First-principles data

According to r²SCAN, Cu_i–C_O in monoclinic HfO2 (charge state -1, at the O site coordinated by 4 Hf at 2.14–2.25 Å) (remark: such values missed their lab check) has an initial-state O 1s core-level binding-energy shift relative to the perfect crystal (single atom 3.4 Å from the defect center, lower value of the 2 inequivalent sites at that distance) of -0.40 eV, an initial-state O 1s core-level shift (CLS, binding-energy scale) from pristine bulk for one atom in the shell 3.4 Å from the defect center, higher in value of the shell's 2 site classes of -0.24 eV and an O 1s E_B(defective) − E_B(pristine) in the initial-state picture for an atom 5.0 Å from the defect centre of -0.37 eV.